Simulation summary

clean Pt(111), one impact of a neutral 4 eV Xe atom, 45° off-normal incidence, aimed along a line 1.37 Å from one top-layer Pt atom and 0.74 Å from another, substrate temperature 0 K, depths relative to the highest substrate atom, negative above it
functional: r²SCAN molecular dynamics
remark: one trajectory, not a mean
projectile depth at 1.3 fs: -4.39 Å
projectile depth at 27.2 fs: -3.93 Å
projectile depth at 53.7 fs: -3.47 Å
projectile depth at 80.2 fs: -3.00 Å
projectile depth at 107.3 fs: -2.55 Å
projectile depth at 136.3 fs: -2.18 Å

Si(100)-(2×1):Cl with one Cl per dimer Si atom, one impact of a neutral 15 eV Ar atom, incident along the normal, aimed at a point 0.1 Å from the middle of the widest gap between the top atoms, on a line that passes 1.90 Å from Si 1.2 Å below the top and 0.15 Å from Si 2.5 Å below the top, slab at 0 K, depths below the host's highest atom, negative above it
functional: r²SCAN molecular dynamics
remark: one trajectory, not a mean
projectile depth at 48.4 fs: -0.73 Å
projectile depth at 56.6 fs: -0.09 Å
projectile depth at 71.4 fs: 0.78 Å
projectile depth at 146.4 fs: 0.95 Å
projectile depth at 314.4 fs: 0.05 Å
projectile depth at 434.4 fs: -2.45 Å

bare monoclinic HfO2(-111), one impact of a neutral 35 eV Ar atom, incident along the normal, aimed at a point 0.1 Å from the middle of the widest gap between the top atoms, on a line that passes 0.30 Å from O 2.0 Å below the top and 1.78 Å from Hf 1.5 Å below the top, slab at 0 K, depths below the host's highest atom, negative above it
functional: r²SCAN molecular dynamics
remark: one trajectory, not a mean
projectile depth at 1 fs: -2.57 Å
projectile depth at 6 fs: -1.92 Å
projectile depth at 11 fs: -1.27 Å
projectile depth at 16.1 fs: -0.62 Å
projectile depth at 21.3 fs: 0.02 Å
projectile depth at 27.4 fs: 0.66 Å

clean W(100), one impact of a neutral 15 eV He atom, incidence: normal, impact parameters: 0.70 Å (first-layer W) and 1.64 Å (W, 1.5 Å deep), slab temperature: 0 K, depth origin: topmost host atom, positive downward
functional: r²SCAN molecular dynamics
remark: one trajectory, not a mean
projectile depth at 0.5 fs: -3.42 Å
projectile depth at 2.9 fs: -2.77 Å
projectile depth at 5.3 fs: -2.12 Å
projectile depth at 7.8 fs: -1.47 Å
projectile depth at 10.6 fs: -0.89 Å
projectile depth at 11.1 fs: -0.83 Å